Computed values

formula & symmetry & case & functional & remark & result \\
\hline
Cl adsorbed on clean ZrN(100), coverage 19.1 nm⁻² & - & in-plane supercell area: 0.84 nm2 & r2SCAN+rVV10 & a rebuilt layer, which a real surface needn't reach; its electronic state is in doubt; the slab may be too thin & E$_{vac}$ − E$_{F}$ 4.42 eV; change in work function from the unmodified surface 2.14 eV \\
amorphous Si$_{3}$N$_{4}$ surface terminated with 4.3 NH$_{2}$ and 4.3 NH per nm² & - & etch step (*N)SiF3 + HF(g) + HF(g) → *NH + HF(g) + SiF4(g) (HF breaking the last Si-N back bond, with a second HF as the proton's relay; once the site has reacted with 2 HF), Si site, reactant r(Si-F) = 1.57, 1.58, 1.59 Å and r(Si-N) = 1.68 Å, rupture of the 1.68 Å bond, A$_{cell}$ = 1.16 nm² & r2SCAN+rVV10 & its edge-sharing tetrahedra may be unusually reactive; one patch of a glass that a learned potential made; one site of one small amorphous model; the reference surface relaxed to a lower form; the surface is metastable, as it has a lower form & zero-point energy correction to the reaction energy from separated reactants to separated products 0.08 eV \\
α-Al$_{2}$O$_{3}$ & - & gallium–zinc complex ($\mathrm{Ga_{Al}}$–$\mathrm{Zn_{Al}}$), charge +1, spin 1, about C1 symmetry, nucleus: Zn with 6 O at 1.92 to 2.23 Å, part of the defect, 2.23 Å from the atom with the most spin & DD-PBE0 on HSE06 geometries & HSE06, which gave the structure, may spread the hole too far & ⁶⁷Zn electric quadrupole coupling e²qQ/h -17.7 MHz; net spin within the atom's Voronoi cell 0.139 electrons \\
Rh(100) surface carrying 27.9 adsorbed fluorine atoms per nm², with no termination before adsorption & - & removal of one surface atom as RhF3(g), in-plane supercell area: 1.15 nm2 & RPBE//r2SCAN+rVV10 & not checked against measurements; a rebuilt layer, which a real surface needn't reach; an upper bound; its electronic state is in doubt; r2SCAN+rVV10's magnetism here may be an artefact & removal energy of the most easily removed site found, with surface species providing any ligands 2.92 eV \\
tetragonal WSi$_{2}$ & I4/mmm & germanium-on-silicon substitution, chemical potentials bounded by the elemental phases or spontaneous vacancy formation, competing compounds not considered & RPBE on r2SCAN geometries & not checked against measurements; may not be converged with the cell's size & heat of solution of bulk germanium at the W-rich limit 0.33 eV; heat of solution of bulk germanium at the Si-rich limit 0.79 eV \\
amorphous InGaZnO_x (In/Ga/Zn molar ratio 1/1/4) & - & Zn atom (neighbours O at 1.91 and 1.93 Å; H at 1.64 Å; nearest metal Zn at 2.57 Å; 1.64 Å from the defect) at an O vacancy with one H 2.9 Å away (charge -1; as H on metal; the missing O was bonded to 4 Zn; the metals nearest to the vacant site are Zn at 1.1 Å, Zn at 1.6 Å, Zn at 2.2 Å, Zn at 3.2 Å and Zn at 3.3 Å) & DFT-r2SCAN & not checked against measurements; a learned potential made the glass; metals trap two of the electrons, and in HSE06 such forms are almost never as stable as charge +1; includes a lasting rearrangement of the glass; without the cell's charged background, about 0.2 eV higher per unit of positive charge; with the core hole its sign may differ & ΔE$_{B}$(Zn 1s, initial state) with respect to the pristine-film Zn average 0.98 eV; Zn 1s binding energy shift in the initial-state approximation, relative to the same atom without the defect 1.15 eV \\
w-InN & - & iron interstitial, 1 × 10^20 defects per cm^3, each with charge +2 and 4 unpaired electrons, no phonon scattering by free carriers & r2SCAN + T-matrix and Boltzmann transport & this method missed its lab check on dopants that give free carriers; the defect's scattering is probably a little low; leaves out scattering by the defect's spin or reorientation & average inverse relaxation time for phonon-defect scattering at 0.5 THz 0.016 ns⁻¹; average inverse relaxation time for phonon-defect scattering at 1 THz 0.33 ns⁻¹; average inverse relaxation time for phonon-defect scattering at 1.5 THz 2.4 ns⁻¹; average inverse relaxation time for phonon-defect scattering at 2 THz 17 ns⁻¹; average inverse relaxation time for phonon-defect scattering at 3 THz 89 ns⁻¹; average inverse relaxation time for phonon-defect scattering at 4 THz 89 ns⁻¹ \\
elementary step CoH(PF$_{3}$)$_{4}$* → Co(PF$_{3}$)$_{4}$* + H* on CoSi(100) (Co/Si termination, P precoverage 5.1 nm⁻²) & - & periodic surface cell of 1.56 square nanometres & optB88-vdW//rev-vdW-DF2 & this method puts whole depositions too far uphill; the surface itself rearranges & reaction energy for separately adsorbed reactants and products 0.41 eV \\
a-In-Zn-O (cation ratio In:Zn = 1:1) & - & O atom (neighbours Zn at 1.95 Å (which has 4 O), Zn at 1.99 Å (4 O), In at 2.11 Å (5 O), Zn at 2.21 Å (5 O); 3.24 Å from the defect) at an O vacancy holding one H (charge -1; as H on metal; the missing O was bonded to 1 In and 2 Zn; nearest metals Zn at 1.8 Å, In at 2.4 Å, Zn at 2.4 Å, In at 3.4 Å and Zn at 3.7 Å) & HSE06 on r2SCAN geometries & such values missed their lab check; a learned potential made the glass; it may ionize in a larger cell; metals trap two of the electrons, and in HSE06 such forms are almost never as stable as charge +1; the sign means little, as η is near 1 & ¹⁷O quadrupolar coupling constant C_Q -3.49 MHz; η (EFG) 0.92 \\
the reaction HI* + O* → OH* + I* on Al/Cu-terminated η2-CuAl(001) (axes b < c < a) & - & - & harmonic transition-state theory on rev-vdW-DF2 & this method missed its lab check on barriers & common logarithm of the rate constant of the forward reaction in s⁻¹ per site, at 200 °C and unit coverages 9.7; common logarithm of the rate constant of the forward reaction in s⁻¹ per site, at 300 °C and unit coverages 10.3; common logarithm of the rate constant of the forward reaction in s⁻¹ per site, at 400 °C and unit coverages 10.7; log10(k$_{rev}$/s⁻¹) at 300 °C, per site at unit coverages -2.9 \\
1L α-In$_{2}$Se$_{3}$ & - & at +1% biaxial strain, in a form with sixfold metals and the middle anion off-centre, on the polar form's lattice & DFT-r2SCAN & not checked against measurements & total energy minus that of the polar structure 79.74 meV per 5-atom cell \\
bare Mo(110) & - & one impact of a neutral 25 eV Xe atom, incident along the normal, on a line that passes 0.87 Å from Mo at the top and 0.84 Å from Mo 2.1 Å below the top, slab at 0 K, at the moment of the greatest force on the projectile & r2SCAN+rVV10 on r2SCAN geometries & not checked against measurements; one trajectory, not a mean & potential energy V (zero for the slab at rest with the projectile far away) 10.00 eV \\
layer of SiO$_{2}$ on top of Si$_{3}$N$_{4}$ & - & added Br atom (bonded to 1 Si at 2.20 Å; 3.1 Å into the amorphous Si3N4 from the interface) at a Si dangling bond (backed by three N) with added Br (charge 0; 2.6 Å into the amorphous Si3N4 from the interface) in a stack & r2SCAN ΔSCF on HSE06 geometries & atoms' shifts narrowly missed their lab check; one small model of the interface & XPS binding energy of Br 3d5/2 from the valence-band edge of amorphous Si$_{3}$N$_{4}$, with single-line calibration to experiment 68.89 eV \\
bare Ag(111) & - & ordered monolayer of the sulfonic acid C18H38O3S (R-SO3H → RSO3* + ½ H2, R = octadecyl), 4.63 molecules per nm², 1 per cell & BEEF-vdW on rev-vdW-DF2 geometries & this kind of calculation missed its lab check; such changes were mostly too negative & overlayer-induced change in work function ΔW -0.84 eV \\
V_O–S complex near the a-Al$_{2}$O$_{3}$/a-InGaZnO$_{4}$ interface & - & 0.7 Å into the a-InGaZnO$_{4}$ from interface 2 & DFT-r2SCAN & one site in one model; a metastable level in HSE06; the glass itself may hold the carrier; the passivant doesn't stay bonded at the defect; includes a wider rearrangement of the stack; an unsure charge correction; its depth differs with its charge; the same calculation in HSE06 missed its lab check & thermodynamic charge-state transition energy (+5/+4) measured from the valence band top of amorphous InGaZnO$_{4}$ 0.89 eV \\
O out-diffusion at the Si/Ti-terminated C54-TiSi$_{2}$(131) surface & - & axes chosen so that a < b < c, 1.4 oxygen atoms per square nanometre, from its most stable site down to 2.15 Å below to its most stable site on the surface & rev-vdW-DF2 + harmonic transition-state theory & not checked against measurements; run without spin, though it may be magnetic & log10 k (k in s⁻¹) at 200 °C 11.5; log10 k (k in s⁻¹) at 300 °C 11.7; log10 k (k in s⁻¹) at 400 °C 11.9 \\